Simulation summary

RPBE predicts that In diffusion along the (10-11)[1-210] symmetric tilt grain boundary in hcp Ru (remark: the same calculation in r2SCAN missed its lab check) has a migration barrier of the pair of substitutional In and a vacancy on Ru sites (along [1-210]) of 2.10 eV and a migration barrier of the pair of substitutional In and a vacancy on Ru sites (along [10-1-2]) of 2.79 eV.